Simulation summary

* BiSb2Te3 (space group P-3m1), I substituting for Te (next to 3 Sb), 1 in 18: r2SCAN+rVV10 (remark: doubtful) substitutional energy 0.23 eV
* BeCdHgTe3 (space group Cm): DFT (PBEsol) average electron effective mass 0.08 mₑ